{"formula": "V-for-W substitution in freestanding monolayer 2H-WSe2", "xc": "r²SCAN+rVV10", "remark": "not checked against measurements", "neutral-defect formation energy versus bcc V and bcc W [eV]": -0.30}
{"formula": "gaseous TaOF2", "case": "name: difluorooxotantalum", "xc": "ωB97M-V//ωB97X-D3(BJ)", "Ta 6s character of the added electron's orbital in the geometry-optimised anion [%]": 49, "Ta 5d character of the added electron's orbital in the geometry-optimised anion [%]": 48, "√⟨r²⟩ of the excess-electron orbital at the anion's equilibrium structure [Å]": 1.8}
{"formula": "clean RuAl(110) slab", "case": "Cl atom (bonded to Si) of intact adsorbed SiHCl3, 1.00 nm⁻² coverage", "xc": "PBEsol ΔSCF on r²SCAN+rVV10 geometries", "remark": "its lab check passed, but had no case like this; at best metastable, as a reacted form is lower; the hole is probably overscreened in this small cell; a charge-transfer final state, so the main line may lie higher", "chlorine 2p3/2 electron binding energy below the Fermi level after calibration against a single experimental peak [eV]": 200.62}
{"formula": "La2Ir3Ge5", "sg": "Ibam", "case": "r2SCAN structure, axes c < a < b", "xc": "LAK", "ρ₀λ product along a (constant mean free path approximation) [×10⁻¹⁶ Ω m²]": 38.2, "(ρ₀λ)_b, constant mean free path [×10⁻¹⁶ Ω m²]": 33.2, "product of bulk resistivity and electron mean free path for current along c, with constant mean free path [×10⁻¹⁶ Ω m²]": 30.7, "resistivity scaling figure of merit ρλ (constant-λ approximation, from orientation-averaged σ) [×10⁻¹⁶ Ω m²]": 33.8}
{"formula": "the reaction AlH2(iPr-amd)* → AlH(iPr-amd)* + H* on Al-terminated θ-CuAl2(001)", "case": "iPr-amd: N,N'-diisopropylacetamidinate", "xc": "optB88-vdW//rev-vdW-DF2", "remark": "the same calculation in rev-vdW-DF2 missed its lab check", "Ea from the adsorbed reactant [eV]": 0.53, "apparent activation barrier, referenced to the gas-phase reactant [eV]": -1.37}
{"formula": "AlEt3 adsorbed on amorphous SiO2 with 4.1 OH per nm²", "case": "coverage 0.69 per nm², intact", "xc": "r²SCAN+rVV10", "remark": "one small patch, and a learned potential made the glass; the surface is metastable, as it has a lower form; at best metastable, as a reacted form is lower in r2SCAN+rVV10", "minimum Al-O distance between adsorbate Al and surface O [Å]": 2.00, "largest change in aluminum-carbon bond length on adsorption [Å]": 0.031}
{"formula": "clean Si(001)-(2×1)", "case": "reaction GeH4(g) → GeH3* + H* (dissociative adsorption) at facing atoms of two dimer rows (bare Si and bare Si), in-plane supercell area 2.36 nm²", "xc": "transition-state theory on r²SCAN+rVV10", "remark": "this method missed its lab check on barriers; a state with two lone dangling bonds may have a lower, spin-polarized form", "base-10 logarithm of the per-site rate (s⁻¹, per free site) of barrier crossing from the gas at 1 Torr and 800 °C": 4.3, "base-10 logarithm of the per-site rate (s⁻¹, per free site) of barrier crossing from the gas at 1 Torr and 1000 °C": 4.1}
{"formula": "pre-reactive complex for HfI4 + cyclo-(NHSiH2NHSiH2) → Hf(NHSiH2NHSiH2I)I3 (gas phase)", "case": "singlet; second reactant: a molecular model of a silazane ring of two Si; surface modeled: silicon nitride", "xc": "ωB97X-D3(BJ)", "Hf-I bond length (bond that breaks during the reaction) [Å]": 2.70, "hafnium-iodine bond order from Mayer analysis for the bond that the reaction breaks": 1.09, "Si-N bond length (bond that breaks during the reaction) [Å]": 1.80, "silicon-nitrogen bond order from Mayer analysis for the bond that the reaction breaks": 0.86, "distance between the Hf and N atoms that become bonded in the reaction [Å]": 2.31, "Mayer bond order for the hafnium–nitrogen bond established in the course of the reaction": 0.44}